orthorhombic Fe3Co2Pt (Imma, no. 74) by GGA-PBE -> electronic density of states near the Fermi level (within about 0.4 eV) 0.910 states/eV per atom, near-EF spin polarization -62.42 %, highest spin moment of any atom 2.814 Bohr magnetons
orthorhombic Ta2TiIrO8 (Imm2, no. 44) by revTPSS -> electronic density of states near the Fermi level (within about 0.4 eV) 0.197 states/eV per atom
trigonal Ga3N2P (P3m1, no. 156), biaxially strained by -1.2% in the (0001) plane by GGA-PBEsol -> electronic density of states near the Fermi level (within about 0.4 eV) 0.086 states/eV per atom, strain energy 3.955 meV atom⁻¹, average of the two in-plane principal stresses (tension taken as positive) -3.327 GPa
Sr3Ru2SnO9 (P4/mmm), +1% biaxial strain in the (110) plane by GGA-PBE (remark: doubtful) -> electronic density of states near the Fermi level (within about 0.4 eV) 0.319 states/eV per atom
monoclinic V3S4 (C2/m, no. 12), antiferromagnetic order between adjacent (010) planes by r²SCAN+rVV10 -> electronic density of states near the Fermi level (within about 0.4 eV) 0.313 states/eV per atom, highest spin moment of any atom 1.835 Bohr magnetons
Ti2SiGe (P21/m) by r²SCAN+D3(BJ) -> electronic density of states near the Fermi level (within about 0.4 eV) 0.417 states/eV per atom
monoclinic VRuS4 (P21/c, no. 14), under an applied pressure of 5 GPa by DFT-LDA -> electronic density of states near the Fermi level (within about 0.4 eV) 0.413 states/eV per atom, near-EF spin polarization 7.31 %, highest spin moment of any atom 2.068 Bohr magnetons
trigonal ordered ScTe0.5Se0.5 (P3m1, no. 156), -2.25% axial strain along [1-100] at fixed cross-section by PBE+D3(BJ) -> electronic density of states near the Fermi level (within about 0.4 eV) 0.588 states/eV per atom, strain energy 3.895 meV atom⁻¹, uniaxial stress σ (positive in tension) -2.361 GPa
hexagonal Y5Pb3 (P63/mcm, no. 193), biaxially strained by +3% in the (10-10) plane by DFT-LDA -> electronic density of states near the Fermi level (within about 0.4 eV) 0.703 states/eV per atom
orthorhombic TaW2ReS8 (Pmm2, no. 25) by PBE+D3(BJ) -> electronic density of states near the Fermi level (within about 0.4 eV) 0.350 states/eV per atom
monoclinic TiMoSe2Te2 (Pm, no. 6), under an applied pressure of 1.5 GPa by DFT-LDA -> electronic density of states near the Fermi level (within about 0.4 eV) 0.640 states/eV per atom
monoclinic ordered SnS1.25Se0.5Te0.25 (Cm, no. 8), biaxially strained by +2.25% in the (001) plane by DFT-LDA -> electronic density of states near the Fermi level (within about 0.4 eV) 0.146 states/eV per atom, strain energy 6.502 meV atom⁻¹, average of the two in-plane principal stresses (tension taken as positive) 1.859 GPa
Bi2Te (P-3m1) by r²SCAN+D4 (remark: doubtful) -> electronic density of states near the Fermi level (within about 0.4 eV) 0.478 states/eV per atom
monoclinic LiNiP2O7 (C2, no. 5), biaxially strained by -1.6% in the (100) plane by GGA-PBEsol -> electronic density of states near the Fermi level (within about 0.4 eV) 0.228 states/eV per atom, near-EF spin polarization 45.50 %, highest spin moment of any atom 0.805 Bohr magnetons, strain energy 3.555 meV atom⁻¹, average of the two in-plane principal stresses (tension taken as positive) -3.715 GPa
tetragonal Hf3Nb2O10 (I4/mmm, no. 139), biaxially strained by +1.2% in the (001) plane by GGA-PBEsol (remark: doubtful: the average over energy may be far from the value at the Fermi level itself, and can even change the other way) -> electronic density of states near the Fermi level (within about 0.4 eV) 0.521 states/eV per atom
trigonal Sc3YIn2Ga3P9 (P31m, no. 157) by GGA-PBEsol -> electronic density of states near the Fermi level (within about 0.4 eV) 0.296 states/eV per atom